Simulation summary

W$_{3}$Mo$_{2}$Ge$_{2}$Si$_{8}$ [C2/m], Zn$_{Ge}$ center, 1 in 6; HSE; near-Fermi-level density of states (DOS, window half-width ≈ 0.4 eV) 0.173 states/eV per atom
Sr$_{3}$Zn$_{2}$Sn$_{2}$ [C2/m], Ca$_{Sr}$ center (12-fold site), 1 in 15; GGA-PBEsol; near-Fermi-level density of states (DOS, window half-width ≈ 0.4 eV) 0.496 states/eV per atom